Crystal & Case & Method & Remark & Net s spin on the atom (in its PAW sphere) [electrons] & Net p spin on the atom (in its PAW sphere) [electrons] & Net d spin on the atom (in its PAW sphere) [electrons] \\
\hline
low-density a-InGaZnO$_{4}$ (ρ = 5.24 g/cm³) & Zn atom (neighbours O at 1.94, 1.98, 2.00 and 2.09 Å; nearest metal Zn at 3.26 Å; 4.59 Å from the defect) at an O vacancy holding one H (charge 0; as H on metal; the missing O was bonded to 2 Ga and 1 Zn; nearest metals Ga at 2.1 Å, Ga at 2.5 Å, Zn at 2.7 Å, Ga at 3.4 Å and In at 3.4 Å) & HSE06 on r2SCAN geometries & a learned potential made the glass; this form is never the stable one in HSE06 & 0.004 & 0.003 & 0.002 \\
amorphous indium gallium zinc oxide with an atomic ratio of In:Ga:Zn = 4:2:3 & In atom (neighbours O at 2.17, 2.17, 2.17, 2.21, 2.22 and 2.35 Å; nearest metal Zn at 2.94 Å; 4.78 Å from the defect) at an O vacancy holding one H (charge 0; as H on metal; the missing O was bonded to 1 In, 1 Ga and 2 Zn; nearest metals Zn at 1.8 Å, Ga at 1.9 Å, Zn at 2.1 Å, In at 2.6 Å and Zn at 3.3 Å) & DFT-r2SCAN & a learned potential made the glass; it may ionize in a larger cell; this form is never the stable one in HSE06 & 0.008 & 0.001 & 0.000 \\
amorphous indium gallium zinc oxide with an atomic ratio of In:Ga:Zn = 2:3:1 & In atom (neighbours O at 2.08, 2.11, 2.13, 2.25, 2.31 and 2.35 Å; nearest metal Ga at 3.00 Å; 6.2 Å from the defect) at an O vacancy holding one H (charge 0; as H on metal; the missing O was bonded to 1 In, 2 Ga and 1 Zn; nearest metals Ga at 1.8 Å, Ga at 2.2 Å, In at 2.4 Å, Zn at 2.9 Å and Ga at 3.6 Å) & DFT-r2SCAN & a learned potential made the glass; it may ionize in a larger cell; this form is never the stable one in HSE06 & 0.004 & 0.001 & 0.000 \\
amorphous Ga-Zn oxide (Ga:Zn = 1:2) & Ga atom (neighbours O at 1.82, 1.82 and 1.88 Å; H at 1.58 Å; nearest metal Zn at 3.07 Å; 1.58 Å from the defect) at an O vacancy holding one H (charge 0; as H on metal; the missing O was bonded to 2 Ga and 1 Zn; nearest metals Ga at 1.7 Å, Ga at 2.0 Å, Zn at 2.1 Å, Zn at 2.5 Å and Zn at 3.4 Å) & HSE06 on r2SCAN geometries & a learned potential made the glass; this form is never the stable one in HSE06 & 0.015 & 0.022 & 0.004 \\
amorphous Ga$_{2}$O$_{3}$ (a-Ga$_{2}$O$_{3}$) & Ga atom (neighbours O at 1.85, 1.87, 1.89 and 2.06 Å; nearest metal Ga at 2.61 Å; 5.06 Å from the defect) at an O vacancy holding one H (charge 0; as H on metal; the missing O was bonded to 3 Ga; nearest metals Ga at 1.5 Å, Ga at 2.0 Å, Ga at 3.0 Å, Ga at 3.2 Å and Ga at 3.3 Å) & HSE06 on r2SCAN geometries & a learned potential made the glass; this form is never the stable one in HSE06 & 0.056 & 0.051 & 0.016 \\